Simulation summary

1. PdHgF6 (space group R-3, rhombohedral): WC (remark: without LO-TO splitting) top zone-centre optical mode 588 cm^-1
2. SnNi3S4 (space group P-43m, cubic): r²SCAN (remark: without LO-TO splitting) top zone-centre optical mode 343 cm^-1